TaSi7C8 (Cm), neutral silicon on the carbon site (Si_C) (site 2 of 8), 32-atom cell; HSEsol; density of states within about 0.4 eV of the Fermi level 0.060 states/eV per atom
B8 AlP, neutral phosphorus on the aluminum site (P_Al), 72-atom cell; WC; density of states within about 0.4 eV of the Fermi level 0.193 states/eV per atom